GeBiSbTe4 (space group R3m) by HSE06 (remark: doubtful: the step to a band edge, which was taken from another method's bands, may not hold here) → calculated band-gap energy 0.49 eV; vs expt.: GeBiSbTe4 (trigonal, R-3m): band gap 0.2 eV
KMgP (space group Cmme), neutral H interstitial, under -4.5% of biaxial strain in the (110) plane (on the ordered crystal's own axes), 24-atom cell, from the pure elements by PBEsol → defect formation energy 1.47 eV